Simulation summary

- BaIr4Ge6 (space group I-42m), 193Ir Mössbauer spectrum: DFT (r2SCAN) Ir isomer shift relative to Ir metal -0.38 mm/s
- Ir₂Ni₂Co₃ (space group C2/m, monoclinic), Mössbauer signal from 193Ir nuclei: DFT (r2SCAN) Ir isomer shift relative to Ir metal 0.73 mm/s
- HfNiIrZn (space group I-4m2), 193Ir Mössbauer spectrum: DFT (r2SCAN) Ir isomer shift relative to Ir metal 0.87 mm/s
- AgCuIr (space group P4/nmm, tetragonal), Mössbauer signal from 193Ir nuclei: DFT (r2SCAN) Ir isomer shift relative to Ir metal 0.09 mm/s
- Al₇Ir₂Mg₃ (space group C2/c, monoclinic), Mössbauer signal from 193Ir nuclei: DFT (r2SCAN) Ir isomer shift relative to Ir metal 0.47 mm/s
- In₃IrMg₃Ge₂ (space group P6̄2m, hexagonal), Mössbauer signal from 193Ir nuclei: DFT (r2SCAN) Ir isomer shift relative to Ir metal -0.07 mm/s
- NiAs-type IrSn (space group P63/mmc), 193Ir Mössbauer spectrum: DFT (r2SCAN) Ir isomer shift relative to Ir metal -0.25 mm/s
- Ir₂Fe (space group I4/mmm, tetragonal), Mössbauer signal from 193Ir nuclei: DFT (r2SCAN) Ir isomer shift relative to Ir metal 0.30 mm/s
- SnIrFeHf (space group F4̄3m, cubic), Mössbauer signal from 193Ir nuclei: DFT (r2SCAN) Ir isomer shift relative to Ir metal 0.22 mm/s
- IrZrLa₂P₂O₂ (space group P4̄m2, tetragonal), Mössbauer signal from 193Ir nuclei: DFT (r2SCAN) Ir isomer shift relative to Ir metal -0.62 mm/s
- In₃IrNi₂Mg₃ (space group P6̄2m, hexagonal), Mössbauer signal from 193Ir nuclei: DFT (r2SCAN) Ir isomer shift relative to Ir metal 0.15 mm/s
- Mg2NbIr2 (space group Cmmm), 193Ir Mössbauer spectrum: DFT (r2SCAN) Ir isomer shift relative to Ir metal 0.80 mm/s
- SnIrSr₅N₂ (space group P4/mmm, tetragonal), Mössbauer signal from 193Ir nuclei: r2SCAN+rVV10 Ir isomer shift relative to Ir metal 1.93 mm/s
- Cu₂IrSc₈ (space group C2/m, monoclinic), Mössbauer signal from 193Ir nuclei: DFT (r2SCAN) Ir isomer shift relative to Ir metal 2.37 mm/s
- NdIr3B2 (space group P6/mmm), 193Ir Mössbauer spectrum: DFT (r2SCAN) Ir isomer shift relative to Ir metal -0.01 mm/s
- GaIrSc₂ (space group P4/mmm, tetragonal), Mössbauer signal from 193Ir nuclei: DFT (r2SCAN) Ir isomer shift relative to Ir metal 1.30 mm/s
- Al₄IrRhY₂ (space group Amm2, orthorhombic), Mössbauer signal from 193Ir nuclei: DFT (r2SCAN) Ir isomer shift relative to Ir metal 1.21 mm/s
- TaCoRuIr (space group Pmmm), 193Ir Mössbauer spectrum: DFT (r2SCAN) Ir isomer shift relative to Ir metal 1.26 mm/s
- IrTi₂Ba₄O₁₀ (space group Cmce, orthorhombic), Mössbauer signal from 193Ir nuclei: DFT (r2SCAN) Ir isomer shift relative to Ir metal -0.62 mm/s
- IrBi₂Se₄Cl (space group C2/m, monoclinic), Mössbauer signal from 193Ir nuclei: r2SCAN+rVV10 Ir isomer shift relative to Ir metal -1.17 mm/s
- Bi₈AuIr₃ (space group R3̄, rhombohedral), Mössbauer signal from 193Ir nuclei: r2SCAN+rVV10 Ir isomer shift relative to Ir metal -0.54 mm/s
- SnIrS3 (space group P21/m), 193Ir Mössbauer spectrum: r2SCAN+rVV10 Ir isomer shift relative to Ir metal -0.68 mm/s
- Na2MgIrO4 (space group P2/m), 193Ir Mössbauer spectrum: DFT (r2SCAN) Ir isomer shift relative to Ir metal -0.93 mm/s
- IrRbO₄ (space group C2/c, monoclinic), Mössbauer signal from 193Ir nuclei: DFT (r2SCAN) Ir isomer shift relative to Ir metal 1.99 mm/s
- IrCoZr₃ (space group C2/m, monoclinic), Mössbauer signal from 193Ir nuclei: DFT (r2SCAN) Ir isomer shift relative to Ir metal 2.10 mm/s
- Y2IrPtC (space group P4/mmm), 193Ir Mössbauer spectrum: DFT (r2SCAN) Ir isomer shift relative to Ir metal 1.56 mm/s
- IrSc₆As₂ (space group P6̄2m, hexagonal), Mössbauer signal from 193Ir nuclei: DFT (r2SCAN) Ir isomer shift relative to Ir metal 2.59 mm/s
- B2 IrLu (space group Pm3̄m, cubic), Mössbauer signal from 193Ir nuclei: DFT (r2SCAN) Ir isomer shift relative to Ir metal 1.02 mm/s, electric quadrupole splitting at the iridium nucleus 0.00 mm/s
- InZnIr₂ (space group Fm3̄m, cubic), Mössbauer signal from 193Ir nuclei: DFT (r2SCAN) Ir isomer shift relative to Ir metal -1.54 mm/s, electric quadrupole splitting at the iridium nucleus 0.00 mm/s
- Pt₄IrRh₇ (space group P3̄m1, trigonal), Mössbauer signal from 193Ir nuclei: DFT (r2SCAN) Ir isomer shift relative to Ir metal 0.44 mm/s
- Al₃CuIr₂ZrHf₂ (space group Amm2, orthorhombic), Mössbauer signal from 193Ir nuclei: DFT (r2SCAN) Ir isomer shift relative to Ir metal 1.63 mm/s
- IrRh₂W (space group Amm2, orthorhombic), Mössbauer signal from 193Ir nuclei: DFT (r2SCAN) Ir isomer shift relative to Ir metal 0.78 mm/s